[hybrid DFT (HSE06)] ScSeO4 (Pc, no. 7): calculated band-gap energy = 4.8 eV
[DFT (r2SCAN)] Nb6MoRu3 (P21/m): calculated band-gap energy = 0.0 eV
[hybrid DFT (HSE06)] VCeBr6 (C2/m, no. 12): calculated band-gap energy = 1.6 eV
[hybrid DFT (HSE06)] Pt2MgSrSi2 (P-3m1, no. 164): calculated band-gap energy = 0.0 eV